Simulation summary

formula	symmetry	method	average electron effective mass [m₀]
Ca4CdO5	Immm	DFT-PBEsol	0.44